Calculated properties

GGA-PBE run on RbBe2BO3F2 (R32, rhombohedral), neutral V_Be center, 36 atoms/cell finished: net spin moment of the cell = 2 μB, largest spin moment on one atom = 0.315 μB
PET-MAD-S 1.6 (machine-learned potential) run on V3Si4As2 (C222) finished: volume = 13 Å³ per atom
GGA-PBE run on La9Pd2Pt4 (P1, triclinic) (remark: doubtful: it includes the strain energy of another functional's geometry) finished: energy of mixing from La3Pt2 and La3Pd2 in the R-3 structure = -2.044 meV/atom
r²SCAN run on NiAgAl2 (R3m), (11-20) surface, 8.6 Å film (remark: doubtful) finished: density of states within about 0.2 eV of the Fermi level = 0.557 states/eV per atom
GGA-PBE run on Hf3ZrSe8 (P2/m, monoclinic), sheet, 2 ML finished: electron affinity = 5.1 eV
PET-MAD-S 1.6 (machine-learned potential) run on ZrVN2 (P-3m1, trigonal), Ti_Zr center, biaxially strained by -4.5% in the ordered crystal's own (0001) plane, 1 out of 9 finished: substitution energy = -1.1 eV
LDA run on Ga6PAs5 (Cm), (010) surface, 12.1 Å film finished: calculated smallest direct gap = 0.879 eV
GGA-PBE run on TlAs (F-43m, cubic), (110) surface plane, 13.5 Å thick finished: surface energy = 0.3 J/m²